With r²SCAN, we obtain for AcOSe (space group Cmce, #64) a net magnetic moment of 0.00 μB per atom.